hybrid DFT (HSE06) predicts that the Ti-Pt compound Ti2Pt in I4/mmm has a lowest zone-center optical phonon frequency (negative if imaginary) of 144.3 cm-1. hybrid DFT (HSE06) gives D022 HfAl3 in I4/mmm a lowest zone-center optical phonon frequency (negative if imaginary) of 133.4 cm-1. PET-OMat-S (machine-learned potential) predicts that the Zr-Pt compound ZrPt in Pmma has a lowest zone-center optical phonon frequency (negative if imaginary) of 64.62 cm-1. DFT (r2SCAN) predicts that Ga3Al2P3Sb2 in Imm2 ((001) biaxial strain, ε_∥ = -3%, ε_⊥ = 0) has a lowest zone-center optical phonon frequency (negative if imaginary) of 46.70 cm-1. MACE-MPA-0 (machine-learned potential) gives the Pt-Cu-Al compound PtCuAl4 in R-3m a lowest zone-center optical phonon frequency (negative if imaginary) of 83.81 cm-1. PBEsol+D3(BJ) predicts that Li2ZnCl2Br2 in Cmmm has a lowest zone-center optical phonon frequency (negative if imaginary) of 82.13 cm-1. DFT-PBEsol predicts that InBiO2 (indium bismuth oxide) in P63/mmc (-3.6% (11-20) biaxial strain) has a lowest zone-center optical phonon frequency (negative if imaginary) of 24.08 cm-1. DFT (r2SCAN) predicts that Ga5P4Sb in Imm2 ((100) biaxial strain, ε_∥ = +1%, ε_⊥ = 0) has a lowest zone-center optical phonon frequency (negative if imaginary) of 63.42 cm-1.